Simulation summary

At the HISS level, O vacancy in the vicinity of the a-InGaZnO4/a-SiO2 interface (model no. 2) (distance to interface 1 = 0.5 Å, in a-InGaZnO4, nearest neighbors 1 × In, 1 × Si, 1 × Zn) (remark: one site in one model; shallow levels aren't counted; includes a wider rearrangement of the stack; a lower structure may be missing) shows a stable defect charge at EF − EV = 0, with EV that of a-InGaZnO4 of 2 e and a stable charge state at the CBM of amorphous InGaZnO4 of 0.00 e. At the HSE level, V_O near the a-Al2O3/a-InGaZnO4 interface (depth in a-InGaZnO4 = 6.6 Å, relative to interface 2) (remark: one site in one model; shallow levels aren't counted; includes a wider rearrangement of the stack; a lower structure may be missing) shows a stable defect charge at EF − EV = 0, with EV that of a-InGaZnO4 of 2 e and a stable charge state at the CBM of amorphous InGaZnO4 of 0.00 e. At the TASK level, interstitial oxygen near the interface between amorphous HfO2 and the underlying amorphous InGaZnO4 (0.5 Å into the amorphous HfO2 from interface 1, bonded to 1 Hf + 1 O + 1 Zn at charge 0, bonded to 1 Hf + 1 In + 1 Zn at charge -2) (remark: one site in one model; shallow levels aren't counted; includes a wider rearrangement of the stack; its depth differs with its charge) shows a stable defect charge at EF − EV = 0, with EV that of a-InGaZnO4 of 0.00 e and a stable charge state at the CBM of amorphous InGaZnO4 of -2 e.